First-principles data

AuCu3-type YTl3 (Pm-3m)
functional: the Boltzmann equation for a metal (r²SCAN, scaled by Ziman's formula, with PBEsol's spin-orbit correction)
phonon-limited resistivity at 77 K from the Ziman formula (r2SCAN, including any spin-orbit correction): 6.42 μΩ-cm